DFT results

Formula, Symmetry, System, Functional, Remark, Result
normal spinel Ga₂MgO₄, -, -2% biaxial strain in the (001) plane, PET-OMAD-S (machine-learned potential), -, "energy relative to the unstrained cell 5.427 meV/atom; mean in-plane stress, positive in tension -4.197 GPa"
AsLiSe₂, Cc, -, PBE, doubtful, mean electronic relative permittivity 13.30; long-wavelength refractive index (mean over directions) 3.647
Co₉S₈, Fm3̄m, +1% biaxial strain in the (001) plane, PET-OMAD-S (machine-learned potential), -, "energy relative to the unstrained cell 2.180 meV/atom; mean in-plane stress, positive in tension 2.611 GPa"
DyFe₄Si₄Y₃, P4mm, -, PBE, -, formation energy -0.65 eV per atom